{"compound": "monoclinic Bi₅Hg₂In", "space_group": "Cm, no. 8", "method": "BEEF-vdW", "theoretical band gap E_g [eV]": 0.0}
{"compound": "monoclinic AgCu₂In₅", "space_group": "Cm, no. 8", "system": "-0.8% isotropic strain within the (001) plane", "method": "r2SCAN", "V/N [Å³/atom]": 21}